{"formula": "gaseous MoCpH(CO)3⁺", "case": "doublet, cation of: tricarbonyl(cyclopentadienyl)hydridomolybdenum", "xc": "ωB97X-D3(BJ)", "largest C-Mo-Cp angle [degrees]": 117, "smallest C-Mo-H angle [degrees]": 71, "largest C-Mo-H angle [degrees]": 136, "Cp-Mo-H angle [degrees]": 108}